Simulation summary

formula; case; functional; remark; adsorbate Si–H bond length [Å]
SiH4* on Ir(211) at an acac precoverage of 1.6 nm⁻²; 1.82 nm² cell, acac: acetylacetonate; rev-vdW-DF2; "the layer rearranges into a lower form than its reference; it may split as it lands; the search may have missed a lower arrangement of the layer"; 1.49